First-principles data

WMoTe₂S₂ (No. 26), (1 0 0)-oriented surface by r2SCAN+rVV10 => surface formation energy 1.08 J/m²
ordered Ga₀.₂₅Al₀.₇₅As (No. 156), (11-20)-oriented surface by r²SCAN => surface formation energy 0.73 J/m²